First-principles data

DFT-r2SCAN run on Cu5In2Mg in No. 123 finished: bulk modulus B0 = 106 GPa
r²SCAN+U run on Rb2MnF6 in Fm-3m finished: bulk modulus B0 = 21 GPa
r²SCAN+U run on B2MnO16S4 in No. 14 finished: bulk modulus B0 = 43 GPa
DFT-r2SCAN run on Ho2O14S2Te2Zn in No. 2 finished: bulk modulus B0 = 54 GPa
r²SCAN+rVV10 run on Ag3MgSb4Sr2 in No. 115 finished: bulk modulus B0 = 57 GPa
r²SCAN+rVV10 run on In4PbBi3 in I4/mcm finished: bulk modulus B0 = 46 GPa
DFT-r2SCAN run on Ga4Ir3RhY2 in No. 115 finished: bulk modulus B0 = 151 GPa
DFT-r2SCAN run on Cu2Pd3Ti2 in No. 12 finished: bulk modulus B0 = 176 GPa
DFT-r2SCAN run on Fe2Ge2Nd in No. 139 finished: bulk modulus B0 = 107 GPa
DFT-r2SCAN run on Mg2FeRh5B2 in P4/mbm finished: bulk modulus B0 = 200 GPa
DFT-r2SCAN run on calcium scandate in No. 63 finished: bulk modulus B0 = 162 GPa
DFT-r2SCAN run on tin hypothiodiphosphate in No. 14 finished: bulk modulus B0 = 20 GPa
DFT-r2SCAN run on Ga7Y2 in No. 164 finished: bulk modulus B0 = 79 GPa
DFT-r2SCAN run on Ti2NbGe2 in P4/mbm finished: bulk modulus B0 = 156 GPa
DFT-r2SCAN run on O4PdTe in No. 14 finished: bulk modulus B0 = 163 GPa
DFT-r2SCAN run on AuIrTa in No. 44 finished: bulk modulus B0 = 247 GPa
DFT-r2SCAN run on BaCuMgSn2 in No. 119 finished: bulk modulus B0 = 48 GPa
r²SCAN+U run on As2MnO8Zn2 in No. 2 finished: bulk modulus B0 = 83 GPa
DFT-r2SCAN run on RuSc2 in No. 139 finished: bulk modulus B0 = 87 GPa
DFT-r2SCAN run on B6O16Si2Sr3 in No. 2 finished: bulk modulus B0 = 95 GPa
DFT-r2SCAN run on B2Ir2Tb in No. 70 finished: bulk modulus B0 = 211 GPa
DFT-r2SCAN run on Fe2IrPd2Pt2 in No. 12 finished: bulk modulus B0 = 219 GPa
DFT-r2SCAN run on ZnRuTeO6 in P42nm finished: bulk modulus B0 = 206 GPa
DFT-r2SCAN run on MnZn2Ga in P4/mmm finished: bulk modulus B0 = 90 GPa